Computed values

Within PBEsol, Fe on W's site at the 1/2⟨111⟩ 71° mixed dislocation in W (space group Im-3m) (Burgers vector 1/2⟨111⟩, line along ⟨111⟩, glide plane (110), one defect per 8.2 Å of line) is found to have a nearest-neighbor distance of Fe in the bulk of 2.71 Å, a Löwdin partial charge of Fe in bulk material of 0.52 e and a Hirshfeld magnetic moment of Fe in the bulk of 2.21 Bohr magnetons.
Within r2SCAN, amorphous InGaZnO4 with one added Fe atom (q = +3, ensemble mean over amorphous models, lowest-energy site in each) (remark: this method missed its lab check; a learned potential made the glass) is found to have a nearest-neighbour distance from Fe of 1.89 Å.
Fe_Al at the As core of the 90° Shockley partial dislocation in aluminium arsenide (space group F-43m) (Burgers vector 1/6⟨112⟩, line along ⟨110⟩, glide plane (111), core structure: glide set, with the double-period reconstruction, one defect per 16.1 Å of line) was studied in r2SCAN, where its shortest bond length of Fe at the dislocation core in the -1 charge state equals 2.46 Å, its Löwdin atomic charge of Fe at the dislocation core (defect charge state -1) equals 0.97 e, its Hirshfeld magnetic moment of Fe at the dislocation core in charge state -1 equals 3.37 Bohr magnetons, its distance of the lowest-energy site from the dislocation core centre, charge state -1 equals 0.8 Å and its excess Voronoi volume of its most stable site in the clean dislocation core, for charge state -1 equals 2.6 %.